Computed values

cubic boron arsenide (110) grown on orthorhombic perovskite barium titanate (010), coincidence cell 2 | r2SCAN+rVV10 with HSE06 band edges | hole barrier from the film into the substrate 2.78 eV | electron barrier from the substrate into the film 1.02 eV
Ti3Tl–zirconia interface | r2SCAN with HSE06 band edges (remark: a learned potential made the glass; doubtful) | p-type barrier height 4.13 eV
orthorhombic zirconium digermanide (010) with a face-centered cubic palladium(100) overlayer | r2SCAN+rVV10 | work of separation 4.60 J/m^2 | shortest nearest-neighbour distance across the interface 2.49 Å | ΔΦ (film relative to the substrate) 0.909 eV
GaS on Sb2Te3 | r2SCAN+rVV10 | adhesion energy 13.3 meV/Å² | interlayer spacing 3.61 Å | interface dipole potential step 0.00129 eV